Calculated properties

Crystal & Space group & System & Theory & Remark & Result \\
\hline
VCuCl4 & I-4 & - & DFT (PBE) & - & density 2.43 g/cm³; energy above competing phases 48 meV/atom; cohesive energy 3.41 eV/atom \\
AlVO4 (aluminium vanadate) & P-1 & - & DFT (PBEsol) & - & net magnetic moment 0.00 μB/atom \\
Mg16LaLi12 & I-43m & - & r2SCAN meta-GGA & - & volume 22.3 Å³/atom \\
Zr2Pt5In4 & P-3m1 & - & a learned potential, which relaxed it where DFT didn't & - & volume, as a learned potential alone relaxes it 19.23 Å³ per atom; formation energy, as a learned potential alone relaxes it -0.687 eV per atom; energy above rivals, as a learned potential alone relaxes it 113 meV per atom \\
CoTiGe & P-62m & - & DFT (PBE) & - & volume 13.8 Å³/atom \\
AgKF2 & I41/amd & - & HISS & - & computed band gap by HISS 4.30 eV; computed excess of the least direct gap over the band gap by HISS 0.52 eV \\
VRbF3 & P63/mmc & - & r2SCAN meta-GGA & - & largest atomic moment 2.14 μB; magnetisation 0.00 T; lead of parallel spins over the best other order -180 meV per magnetic atom \\
TcMnBr6 & P312 & - & r2SCAN+U & - & density 4.25 g/cm³; energy above competing phases -18 meV/atom \\
Ni4MgPrH4 & Pmn21 & - & r2SCAN meta-GGA & 4f moments left out & largest atomic moment 0.35 μB; magnetisation 0.00 T; size of the spin polarisation at Fermi level 0.0 %; lead of parallel spins over the best other order -7 meV per magnetic atom \\
ZrScTlS6 & C2/m & - & r2SCAN meta-GGA & - & computed least direct gap 1.39 eV \\
Co2Na5S4Br & I4mm & - & r2SCAN linear response, mean field & - & mean-field Néel temperature by linear response 490 K \\
CdAgCsSe2 & Cmme & - & r2SCAN+rVV10 & - & density 5.62 g/cm³; energy above competing phases 8 meV/atom; cohesive energy 2.97 eV/atom \\
Ni3Li2F12 & R-3 & - & r2SCAN+U & - & volume 9.9 Å³/atom \\
CaBi3O4Te2 & C2 & no spin & r2SCAN meta-GGA & - & computed band gap 0.00 eV \\
Pb3Rb4P4S15 & P1 & - & DFT (PBEsol) & - & formation energy -0.66 eV/atom \\
SrCaRu4As4 & P4/mmm & - & r2SCAN meta-GGA & - & shear modulus 50 GPa; Young's modulus 127 GPa \\
Eu2Hf2O7 (europium hafnate) & P-4m2 & - & r2SCAN meta-GGA & - & density 8.54 g/cm³; energy above competing phases 296 meV/atom; cohesive energy 6.62 eV/atom \\
RbBS3 & P21/c & - & HSE06 hybrid DFT & - & computed band gap 3.47 eV \\
Ti3Ba5O11 & Amm2 & - & r2SCAN meta-GGA & - & net magnetic moment 0.00 μB/atom \\
Cr2MnO6 & P21 & - & r2SCAN+U & - & density 5.00 g/cm³; states at Fermi level 0.094 per eV per atom \\
AuAgCs2Cl6 & P4/mmm & - & r2SCAN+rVV10 & - & net magnetic moment 0.00 μB/atom \\
MgLaSi & Pnma & - & r2SCAN meta-GGA & - & volume 24.4 Å³/atom \\
GdLiO2 & Cmc21 & - & a learned potential, harmonic, on a structure that the potential relaxed and DFT didn't & - & lowest optical phonon at Γ (negative if imaginary) by a learned potential 97 cm⁻¹; highest phonon at Γ without the LO shift by a learned potential 679 cm⁻¹; lowest phonon among the waves that double the cell (negative if imaginary) by a learned potential 28 cm⁻¹; most imaginary phonon (negative, or 0 if there is none) by a learned potential 0 cm⁻¹; top of the phonon spectrum by a learned potential 707 cm⁻¹; mean phonon frequency by a learned potential 354 cm⁻¹ \\
Co2Ta2TiSi3 & Cmcm & - & DFT (PBE) & - & computed band gap 0.00 eV \\